First-principles data

* c-Si, complex formed by S on a lattice site and Sb on a lattice site (S$_{\mathrm{Si}}$–Sb$_{\mathrm{Si}}$), C3v-symmetric defect, net charge +1: HSE06 at r2SCAN's lattice S–Si separation averaged over 3 neighbours of the defect's sulfur atom (64-site supercell, single-k-point sampling) 2.287 Å
* 4H-SiC in P63mc, As on Si's site next to S on C's site, 4H polytype, charge +1, C3v symmetry: RPBE at r2SCAN's lattice mean S–Si distance (defect S to 3 Si neighbours) 2.148 Å